CaMgC4 (Cmmm, No. 65) by HSE06+BSE -> binding energy of the lowest direct exciton 0.570 eV, refractive index at 589 nm with excitons 2.047
GaPO4 (gallium(III) phosphate) (C222_1, No. 20) by HSE06+BSE -> binding energy of the lowest direct exciton 1.282 eV, refractive index at 589 nm with excitons 1.634; vs experiment: GaPO4 (quartz type, P3121): refractive index 1.603 (at 589 nm)
SrO2 (strontium dioxide) (Pa-3, No. 205) by HSE06+BSE -> binding energy of the lowest direct exciton 2.634 eV, energy of the lowest bright exciton 2.468 eV
SrZn2F6 (C2/m, No. 12), (001) biaxial strain, ε = +1.2% by HSE06+BSE -> binding energy of the lowest direct exciton 1.896 eV, energy of the lowest bright exciton 5.590 eV, refractive index at 589 nm with excitons 1.524
Rb3WO3F3 (R3, No. 146) by HSE06+BSE -> binding energy of the lowest direct exciton 3.589 eV, energy of the lowest bright exciton 4.243 eV, refractive index at 589 nm with excitons 1.622
R-diniobium pentoxide, uniaxial strain ∥ [010]: +2% by G0W0+BSE -> binding energy of the lowest direct exciton 1.063 eV, refractive index at 589 nm with excitons 2.260; vs experiment: unstrained Nb2O5 (B, C2/c): refractive index 2.64 (at 632.8 nm)
KInW2O8 (potassium indium double tungstate) (P-3m1, No. 164) by G0W0+BSE -> binding energy of the lowest direct exciton 2.307 eV, energy of the lowest bright exciton 4.752 eV, refractive index at 589 nm with excitons 1.762
Ba2AlNbO6 (barium aluminum niobate) (Fm-3m, No. 225), uniaxial strain ∥ [111]: -1.2% by HSE06+BSE -> binding energy of the lowest direct exciton 0.726 eV, refractive index at 589 nm with excitons 2.259
SbNO (Cc, No. 9) by HSE06+BSE -> binding energy of the lowest direct exciton 0.786 eV, energy of the lowest bright exciton 2.324 eV
KTlCl4 (I4_1/a, No. 88) by HSE06+BSE -> binding energy of the lowest direct exciton 1.456 eV, energy of the lowest bright exciton 2.228 eV
yavapaiite-type BaHfP2O8, uniaxial strain ∥ [001]: -0.75% by HSE06+BSE -> binding energy of the lowest direct exciton 1.348 eV, energy of the lowest bright exciton 5.708 eV, refractive index at 589 nm with excitons 1.780
AgGaSe2O8 (C2/m) by HSE06+BSE -> binding energy of the lowest direct exciton 0.649 eV, refractive index at 589 nm with excitons 1.904